Simulation summary

- monoclinic Ag3BaO8P2 (C2/m): r2SCAN ΔH_f -1.85 eV/atom
- monoclinic cobalt metaborate (P2_1/c): r²SCAN+U maximum local magnetic moment 2.57 μB, volume magnetization μ_0M 0.00 T, lowest energy among non-FM spin configurations, referenced to FM -2.1 meV per magnetic atom
- half-Heusler lithium zinc arsenide (F-43m): HSE06, on r²SCAN+rVV10's cells HSE06 band gap change under 1% in-plane tensile strain -100 meV
- FeAs2 (Pnnm): derived from the RPA on formation and cohesion (on PBEsol's orbitals) RPA formation energy of the compound per As atom -0.43 eV